Calculated properties

With DFT (r2SCAN), we obtain for Ti2HfSiO8 (Pm, no. 6) a minimum first-shell coordination distance d_min of Si of 1.747 angstrom and a maximum distance from Si to its first-shell neighbors of 1.894 angstrom.
Calculations on SnSi11 (Cm, no. 8) with DFT (PBE) yield a minimum first-shell coordination distance d_min of Si of 2.350 angstrom and a maximum distance from Si to its first-shell neighbors of 2.571 angstrom.
Calculations on HfTiGe2Si2 (C2) with DFT (PBEsol) yield a minimum first-shell coordination distance d_min of Si of 2.608 angstrom and a maximum distance from Si to its first-shell neighbors of 3.321 angstrom.
With r2SCAN+D3(BJ), we obtain for SiBr3 (C2/m, no. 12) a minimum first-shell coordination distance d_min of Si of 2.202 angstrom and a maximum distance from Si to its first-shell neighbors of 2.326 angstrom.
With DFT (PBE), we obtain for Ni3CoSi8 (C2/m, no. 12) a minimum first-shell coordination distance d_min of Si of 2.312 angstrom and a maximum distance from Si to its first-shell neighbors of 2.713 angstrom.
Calculations on Pd3Pt4CoSi8 (Pm, no. 6) with DFT (r2SCAN) yield a minimum first-shell coordination distance d_min of Si of 2.307 angstrom and a maximum distance from Si to its first-shell neighbors of 2.811 angstrom.
Calculations on Si4GeSn3 (P2, no. 3) with DFT (PBEsol) yield a minimum first-shell coordination distance d_min of Si of 2.409 angstrom and a maximum distance from Si to its first-shell neighbors of 2.592 angstrom.
With DFT (PBEsol), we obtain for NaSi (C2/c, no. 15) a minimum first-shell coordination distance d_min of Si of 2.387 angstrom and a maximum distance from Si to its first-shell neighbors of 2.488 angstrom.
Calculations on YIr2Si2 (I4/mmm) (at 9 GPa) with DFT-LDA (remark: doubtful) yield a minimum first-shell coordination distance d_min of Si of 2.319 angstrom and a maximum distance from Si to its first-shell neighbors of 2.349 angstrom.
With DFT (PBE), we obtain for Co4RuSi10 (C2/m, no. 12) a minimum first-shell coordination distance d_min of Si of 2.276 angstrom and a maximum distance from Si to its first-shell neighbors of 2.856 angstrom.
Calculations on Ni4SiGe3 (Pm, no. 6) with DFT (PBEsol) yield a minimum first-shell coordination distance d_min of Si of 2.258 angstrom and a maximum distance from Si to its first-shell neighbors of 2.426 angstrom.
With DFT (PBEsol), we obtain for SiGe (P2_1/m, no. 11) a minimum first-shell coordination distance d_min of Si of 2.350 angstrom and a maximum distance from Si to its first-shell neighbors of 2.406 angstrom.
With DFT (PBEsol), we obtain for Sn7Si (Cm, no. 8) a minimum first-shell coordination distance d_min of Si of 2.636 angstrom and a maximum distance from Si to its first-shell neighbors of 2.681 angstrom.
With DFT (PBE), we obtain for GeSi2N4 (P2_1/m, no. 11) a minimum first-shell coordination distance d_min of Si of 1.740 angstrom and a maximum distance from Si to its first-shell neighbors of 1.762 angstrom.
With DFT (PBE), we obtain for WTaSi4 (C2/m, no. 12) a minimum first-shell coordination distance d_min of Si of 2.640 angstrom and a maximum distance from Si to its first-shell neighbors of 2.702 angstrom.
With DFT (PBE), we obtain for Co5Pd3Si8 (Cm, no. 8) a minimum first-shell coordination distance d_min of Si of 2.231 angstrom and a maximum distance from Si to its first-shell neighbors of 2.696 angstrom.
Calculations on PdNi3Ge2Si2 (Pm) with DFT (PBEsol) yield a minimum first-shell coordination distance d_min of Si of 2.294 angstrom and a maximum distance from Si to its first-shell neighbors of 2.837 angstrom.
With DFT (PBEsol), we obtain for W3GeSi5 (Cm, no. 8) a minimum first-shell coordination distance d_min of Si of 2.587 angstrom and a maximum distance from Si to its first-shell neighbors of 2.664 angstrom.
With DFT (PBE), we obtain for Si2GeO6 (C2, no. 5) a minimum first-shell coordination distance d_min of Si of 1.628 angstrom and a maximum distance from Si to its first-shell neighbors of 1.637 angstrom.
Calculations on ZrSiO4 (P63mc) (+3% biaxial strain in the (0001) plane) with DFT (PBEsol) (remark: doubtful) yield a minimum first-shell coordination distance d_min of Si of 1.634 angstrom and a maximum distance from Si to its first-shell neighbors of 1.639 angstrom.
Calculations on Sn4Si4C5Ge3 (Pm, no. 6) with DFT (r2SCAN) yield a minimum first-shell coordination distance d_min of Si of 1.895 angstrom and a maximum distance from Si to its first-shell neighbors of 2.046 angstrom.
With DFT (PBE), we obtain for RhSi (P2_1/c, no. 14) a minimum first-shell coordination distance d_min of Si of 2.426 angstrom and a maximum distance from Si to its first-shell neighbors of 2.802 angstrom.
Calculations on SnSi7 (Pm, no. 6) with DFT (PBEsol) yield a minimum first-shell coordination distance d_min of Si of 2.313 angstrom and a maximum distance from Si to its first-shell neighbors of 2.568 angstrom.
With rev-vdW-DF2, we obtain for PbSi2S (Cm, no. 8) a minimum first-shell coordination distance d_min of Si of 2.183 angstrom and a maximum distance from Si to its first-shell neighbors of 2.869 angstrom.